First-principles data

At the PET-MAD-S 1.6 (machine-learned potential) level, a neutral ruthenium-on-iridium antisite in hexagonal IrRu5 (No. 189) (36-atom host supercell, Ir-rich regime) shows a formation energy of 0.25 eV.

At the DFT (PBEsol) level, a neutral gallium-site vacancy (site 1 of 2) in orthorhombic ordered Ga0.75Al0.25P0.5Sb0.5 (No. 38) (32-atom cell, μi = μi(pure element)) shows a formation energy of 2.16 eV.

According to PET-MAD-S 1.6 (machine-learned potential), a neutral scandium-site vacancy in monoclinic ScYLa2 (No. 8) (36-atom cell, μi = μi(pure element)) has a formation energy of 1.11 eV.

At the SevenNet-l3i5 (machine-learned potential) level, a neutral tungsten-site vacancy (site 1 of 7) in tetragonal W11NbTa4 (No. 115) (32-atom cell, μi = μi(pure element)) shows a formation energy of 3.31 eV.